First-principles data

Crystal, Space group, Theory, Remark, Result
FePt8Ga2, "C2/m, No. 12", r2SCAN, -, average Bader charge of Fe 1.00 e; average Bader charge of Pt -0.37 e; average Bader charge of Ga 0.96 e
MnNiZnGa, F-43m, r2SCAN, -, ΔH_f -0.23 eV/atom
BaPtBr4, "I-4m2, No. 119", r2SCAN, -, r2SCAN-calculated gap in the absence of spin-orbit effects 1.77 eV
La2PdCu4Ge3, "P-4m2, No. 115", r2SCAN, -, shear elastic modulus 38.7 GPa; modulus of elasticity 103 GPa; Poisson's ratio 0.34; D_calc 7.88 g/cc; incompressibility K 106 GPa; A_U 0.26
TiTeSe, P2/m, r2SCAN+rVV10, "metallic, and in good metals electrons carry most of the heat", "bulk modulus divided by modulus of rigidity 1.54; longitudinal sound velocity 3.23 km/s; sound velocity v_T (shear mode) 1.91 km/s; v_m 2.11 km/s; Θ_D 215 K; κ_L,min 0.46 W/mK"
KBaAsO4, "Pnma, No. 62", r2SCAN, -, effective mass of electrons along the crystallographic c axis 0.46 mₑ; electron effective mass along [010] 0.47 mₑ; conduction-band effective mass along a 0.47 mₑ
C14H10O8, "C2/c, No. 15", HSE06, -, theoretical direct gap E_g^dir 2.05 eV; theoretical fundamental gap including spin–orbit effects 2.02 eV
Mg2GaSi, "Amm2, No. 38", r2SCAN, -, Ga-site V_zz 3.11 ×10²¹ V/m²; electric field gradient asymmetry η at the gallium nucleus 0.95; Ga quadrupolar coupling magnitude 12.9 MHz; highest zero-field quadrupole resonance frequency of the Ga nuclei 7.35 MHz; Si-site V_zz 0.62 ×10²¹ V/m²; electric field gradient asymmetry η at the silicon nucleus 0.69
MgPd6Te2, "P-62m, No. 189", r2SCAN, -, n(Pd 4d) per atom summed over filled states 9.4; occupied Pd 4d band center relative to the Fermi level -2.89 eV; n(Te 5s) per atom summed over filled states 1.7; occupied Te 5s band center relative to the Fermi level -12.49 eV; n(Te 5p) per atom summed over filled states 4.0; occupied Te 5p band center relative to the Fermi level -4.90 eV
La4AgZn2Al, "R-3m, No. 166", r2SCAN, -, shortest La–Zn bond length 3.22 Å; shortest La–Ag bond length 3.28 Å; shortest La–Al bond length 3.28 Å
GeOSe, "P21/c, No. 14", HSE06, -, theoretical direct gap E_g^dir 2.99 eV; theoretical fundamental gap including spin–orbit effects 2.97 eV
TaW3, "Cmmm, No. 65", r2SCAN, -, Ta-site V_zz 8.28 ×10²¹ V/m²; electric field gradient asymmetry η at the tantalum nucleus 0.27; Ta quadrupolar coupling magnitude 635 MHz; highest zero-field quadrupole resonance frequency of the Ta nuclei 135 MHz
MgPdAu2, "P4/mmm, No. 123", r2SCAN, -, maximum ρλ over the transport axes 27.8 ×10⁻¹⁶ Ω m²
C12H10CdN2O8, "P2/c, No. 13", r2SCAN+rVV10 shifted to the HSE06 gap, -, refractive index for 589 nm light polarised parallel to the b-axis 1.70; 589 nm refractive index along an indicatrix axis inclined at 33° to a 1.92; 589 nm refractive index for polarization 29° off the c-axis 2.05
K3UBr6, "P21/c, No. 14", r2SCAN+U, -, U-projected spin moment magnitude from a calculation with spin-orbit coupling 2.68 μB; net spin moment with SOC 2.90 μB per formula unit
SrZnSb2, "P4/nmm, No. 129", r2SCAN+rVV10, -, DOS at E_F 0.13 per eV per atom